Calculated properties

compound  symmetry  case  theory  result
Cu2ZnSnS4  I-42m  holes  HSE06 with spin–orbit coupling  S at carrier concentration 1e+18 cm⁻³ and T = 900 K 723 μV K⁻¹; S at carrier concentration 1e+19 cm⁻³ and T = 900 K 533 μV K⁻¹; S at carrier concentration 1e+20 cm⁻³ and T = 900 K 337 μV K⁻¹; S at carrier concentration 1e+21 cm⁻³ and T = 900 K 159 μV K⁻¹
GeMgP2  I-42d, #122  hole-type charge carriers  PBEsol on HSE06 bands with spin–orbit coupling  all-valley density-of-states mass m_DOS at 300 K 0.44 m_e; band-edge effective density of states at T = 300 K 0.72 ×10¹⁹ per cm³; modeled Seebeck coefficient at a carrier concentration of 1 × 10¹⁸ cm⁻³ and 300 K 340 μV K⁻¹; PF_max (model, 300 K) 11 μW/(cm K²); optical permittivity ε_opt 8.40; total dielectric constant (electronic + ionic) 10.8